Computed values

Calculations on Si-N bond breaking by HF(aq) plus H3O⁺(aq) in SiCN modeled as a Si(NH2)3-N(CH3)SiH3 cluster (3 extra explicit H2O, [preassociated etchant] = 1 M, associative alternative to the lowest-energy path found) with ωB97M-V/C-PCM//B3LYP-D4 (remark: this method missed its lab check; rough, as a constrained structure stands in for a saddle; ωB97M-V's Si-N barriers are far below those from measured etch rates) yield a Δ‡G at 25 °C (greatest increase from the reactants or any preceding local minimum) of 60.1 kJ/mol. Calculations on hydrolytic Si–F bond cleavage by aqueous acid (H3O⁺) in the Si(SiH3)3–F cluster model of halogen-etched Si (1 M etchant, 4 more waters treated explicitly, associative channel) with ωB97M-V/C-PCM//B3LYP-D4 (remark: this method missed its lab check; rough, as its top isn't a saddle; probably too high, as the hydronium must stay beside the bond) yield a Δ‡G at 25 °C (greatest increase from the reactants or any preceding local minimum) of 87.8 kJ/mol and a log10 of the Eyring rate constant per bond (s⁻¹) at 25 °C and 1 M etchant of -2.6. With PBE0-D3(BJ)/SMD//B3LYP-D4, we obtain for aqueous-phase rupture of the Hf–N linkage in HfF3-NHHf(OH)3, a molecular model of surface-oxidised hafnium nitride, by water alone (pure-water hydrolysis, 3 explicit water molecules added) (remark: this method missed its lab check; the metal has fewer neighbors than in many solids, so may react far more easily than its film; the metal may hold too few waters; ωB97M-V's barriers on metals are below measured ones; forms with a further bridge, which can be much lower, were left out) a Δ‡G at 25 °C (greatest increase from the reactants or any preceding local minimum) of 56.1 kJ/mol and a log₁₀(k_TST/s⁻¹) per bond (pure H₂O, 25 °C) of 3.0. Calculations on the Si–Si cleavage step in silicon wet etching by aqueous HF with H3O⁺ (cluster model SiF3-SiH3) (reactants plus 3 explicit H2O, preformed etchant complex conc. 1 M, associative mechanism) with ωB97M-V/SMD//B3LYP-D4 (remark: this method missed its lab check) yield a Δ‡G at 25 °C (greatest increase from the reactants or any preceding local minimum) of 135.5 kJ/mol and a decadic logarithm of the Eyring–Polanyi rate per bond in s⁻¹ at 25 °C with the pre-formed etchant complex at 1 mol dm⁻³ of -11.0. With ωB97M-V/C-PCM//B3LYP-D4, we obtain for the aqueous cleavage of the In-O bond of In(OH)2(H2O)-OIn(OH)2(H2O) (a cluster model of In2O3) by NH2OH (by its O) (3 further explicit waters, etchant at 1 mol/L, a path on which the metal first binds the new group) (remark: this method missed its lab check; the metal has fewer neighbors than in many solids, so may react far more easily than its film; the metal may hold too few waters; ωB97M-V's barriers on metals are below measured ones; forms with a further bridge, which can be much lower, were left out) a Δ‡G at 25 °C (greatest increase from the reactants or any preceding local minimum) of 52.9 kJ/mol and a log10 of the Eyring rate constant per bond (s⁻¹) at 25 °C and 1 M etchant of 3.5. With ωB97M-V/C-PCM//B3LYP-D4, we obtain for the aqueous cleavage of the Si-Si bond of Si(OH)-Si at a corner of a ten-atom silicon cage capped with H, as on a (111) face (a cluster model of silicon), by OH⁻ with N(CH3)4⁺ (explicit solvation by 3 extra waters, 1 molar etchant in preassociated form, direct channel, not via an adduct) (remark: this method missed its lab check; a lower path may exist) a Δ‡G at 25 °C (greatest increase from the reactants or any preceding local minimum) of 63.7 kJ/mol and a decadic logarithm of the Eyring–Polanyi rate per bond in s⁻¹ at 25 °C with the pre-formed etchant complex at 1 mol dm⁻³ of 1.6. Calculations on the aqueous cleavage of the Si-H bond of SiF3-H by OH⁻ with N(CH3)4⁺ (3 further explicit waters, etchant at 1 mol/L, its parts already together, an alternative to the lowest path found, associative path) with r2SCAN-D4/SMD//B3LYP-D4 (remark: this method missed its lab check; rough, as a constrained structure stands in for a saddle) yield a Δ‡G at 25 °C (greatest increase from the reactants or any preceding local minimum) of 86.5 kJ/mol. With PBE0-D3(BJ)/SMD//B3LYP-D4, we obtain for the aqueous HO2⁻ etch step that breaks the Si-O bond of the SiO2 model cluster Si(OH)F2-OSi(OH)3 but not the etchant's O-O bond (1 M etchant, 3 more waters treated explicitly, associative channel) (remark: this method missed its lab check) a ΔG‡(25 °C, largest rise from reactants or any earlier minimum, incl. off-path) of 77.3 kJ/mol and a log10 of the Eyring rate constant per bond (s⁻¹) at 25 °C and 1 M etchant of -0.8. With ωB97M-V/C-PCM//B3LYP-D4, we obtain for the aqueous-phase reaction ScF2(H2O)-NHSc(OH)2(H2O) + H2O2 breaking the Sc-N bond but not the O-O bond of H2O2 (cluster model of ScN) (microsolvated by 3 additional H2O, etchant at 1 M, associative route (new group binds the metal first), not the lowest identified) (remark: this method missed its lab check; the metal has fewer neighbors than in many solids, so may react far more easily than its film; the metal may hold too few waters; ωB97M-V's barriers on metals are below measured ones; forms with a further bridge, which can be much lower, were left out) a Δ‡G at 25 °C (greatest increase from the reactants or any preceding local minimum) of 61.2 kJ/mol. Calculations on HF2⁻ attack on an In(OH)F(H2O)-OIn(OH)2(H2O) cluster representing In2O3 with In–O bond rupture in aqueous medium (microsolvated by 3 additional H2O, etchant at 1 M, associative route (new group binds the metal first), not the lowest identified) with PBE0-D3(BJ)/SMD//B3LYP-D4 (remark: this method missed its lab check; the metal has fewer neighbors than in many solids, so may react far more easily than its film; the metal may hold too few waters; ωB97M-V's barriers on metals are below measured ones; forms with a further bridge, which can be much lower, were left out) yield a Δ‡G at 25 °C (greatest increase from the reactants or any preceding local minimum) of 46.6 kJ/mol. Calculations on OH⁻ attack on a Si(OH)F2-GeH3 cluster representing SiGe with Si–Ge bond rupture in aqueous medium (1 M etchant, 3 more waters treated explicitly, associative channel) with ωB97M-V/C-PCM//B3LYP-D4 (remark: this method missed its lab check; ωB97M-V's barriers for Ge and SiGe are far above those from measured etch rates) yield a Δ‡G at 25 °C (greatest increase from the reactants or any preceding local minimum) of 47.7 kJ/mol and a log10 of the Eyring rate constant per bond (s⁻¹) at 25 °C and 1 M etchant of 4.4. Calculations on the aqueous cleavage of the Si-N bond of SiF3-N(SiH3)2 (a cluster model of silicon nitride) by water (1 further explicit water, in pure water, associative path) with r2SCAN-D4/SMD//B3LYP-D4 (remark: this method missed its lab check; ωB97M-V's Si-N barriers are far below those from measured etch rates) yield a Δ‡G at 25 °C (greatest increase from the reactants or any preceding local minimum) of 52.0 kJ/mol and a log₁₀(k_TST/s⁻¹) per bond (pure H₂O, 25 °C) of 3.7.